Simulation summary

According to PBEsol on HSE06 geometries, the Ta<sub>Hf</sub>-Sr<sub>Hf</sub> complex in baddeleyite-type hafnia (charge 0, spin 1/2, about C1 symmetry, nucleus: Hf with 7 O at 2.03 to 2.27 Å, 3.89 Å from the atom with the most spin) has a spin density integrated over the atom's Voronoi cell of 0.007 electrons.
At the PBEsol on HSE06 geometries level, Ru<sub>i</sub> in 4H-silicon carbide (4H polytype, charge +1, spin 1/2, about Cs symmetry, nucleus: C with 4 Si at 1.86 to 1.98 Å and 1 Ru at 2.35 Å, 2.35 Å from the atom with the most spin) shows a spin density integrated over the atom's Voronoi cell of 0.062 electrons.